Task: estimate the r2SCAN+rVV10 result for HfSnO3 (space group No. 160).
Answer: enthalpy of formation -2.8 eV/atom

Q: What does r2SCAN+D4 give for a (BF3)(SOClF)(CF4)2(110) slab (space group No. 1)?
A: The surface energy is 0.1 J/m².

Q: What does Boltzmann equation in r2SCAN give for Al6As4O15 (space group No. 2) (temperature: 300)?
A: The average lattice thermal conductivity at 300 K from the Boltzmann transport equation with r2SCAN is 12.68 W/m-K, the mean phonon Γ/ω (r2SCAN, 300 K) is 1.1 % and the off-diagonal share of the lattice thermal conductivity at 300 K from r2SCAN Boltzmann transport is 4.61 %.

Q: What does r2SCAN+rVV10 give for CdZnAs4 (space group No. 14)?
A: The enthalpy of formation is -0.1 eV/atom.